DFT results

1. AlBiO3 (space group P4mm): r2SCAN meta-GGA total IR intensity 5063 km/mol, wavenumber of the highest-lying longitudinal polar phonon 781 cm-1
2. cubic potassium metatantalate: r2SCAN meta-GGA total IR intensity 9742 km/mol, wavenumber of the highest-lying longitudinal polar phonon 798 cm-1
3. Ca2Se3Sn (space group Immm): r²SCAN+rVV10 and r²SCAN total IR intensity 2523 km/mol, wavenumber of the highest-lying longitudinal polar phonon 246 cm-1